- gas-phase reaction SiCl4 → SiCl3 + Cl: a collision-limit estimate on r2SCAN-D4//PBE0-D3(BJ) with Lindemann falloff (remark: not checked against measurements) log10(k<sub>max</sub> / s⁻¹) at 300 °C in 100 Pa N<sub>2</sub>, with k<sub>max</sub> an upper bound on the rate constant -23.5
- gas-phase reaction AlF2I → AlFI + F: a collision-limit estimate on CCSD(T)//PBE0-D3(BJ) with Lindemann falloff (remark: not checked against measurements) log10(k<sub>max</sub> / s⁻¹) at 300 °C in 100 Pa N<sub>2</sub>, with k<sub>max</sub> an upper bound on the rate constant -43.7
- the gas-phase reaction CH3C(CH3)2CH3 → CH3C(CH3)CH3 + CH3: a collision-limit estimate on ωB97M-V//PBE0-D3(BJ) with Lindemann falloff (remark: not checked against measurements) log10(k<sub>max</sub> / s⁻¹) at 300 °C in 100 Pa N<sub>2</sub>, with k<sub>max</sub> an upper bound on the rate constant -12.6
- the gas-phase reaction CuO → Cu + O: a collision-limit estimate on PBE0-D3(BJ) with Lindemann falloff (remark: not checked against measurements) log10(k<sub>max</sub> / s⁻¹) at 300 °C in 100 Pa N<sub>2</sub>, with k<sub>max</sub> an upper bound on the rate constant -17.4
- gas-phase reaction PH3 → PH2 + H: a collision-limit estimate on ωB97M(2)//PBE0-D3(BJ) with Lindemann falloff (remark: not checked against measurements) log10(k<sub>max</sub> / s⁻¹) at 300 °C in 100 Pa N<sub>2</sub>, with k<sub>max</sub> an upper bound on the rate constant -20.2
- gas-phase reaction CHCCHCCF2 → CHCCCCF2 + H: a collision-limit estimate on ωB97M(2)//PBE0-D3(BJ) with Lindemann falloff (remark: not checked against measurements) log10(k<sub>max</sub> / s⁻¹) at 300 °C in 100 Pa N<sub>2</sub>, with k<sub>max</sub> an upper bound on the rate constant -14.6
- gas-phase reaction Al(CH3CH(CH3)O)(CH3)2 → Al(CH3CHO)(CH3)2 + CH3: a collision-limit estimate on ωB97M(2)//PBE0-D3(BJ) with Lindemann falloff (remark: not checked against measurements) log10(k<sub>max</sub> / s⁻¹) at 300 °C in 100 Pa N<sub>2</sub>, with k<sub>max</sub> an upper bound on the rate constant -13.4
- the gas-phase reaction Cl2 → 2 Cl: a collision-limit estimate on CCSD(T)//PBE0-D3(BJ) with Lindemann falloff (remark: not checked against measurements) log10(k<sub>max</sub> / s⁻¹) at 300 °C in 100 Pa N<sub>2</sub>, with k<sub>max</sub> an upper bound on the rate constant -13.7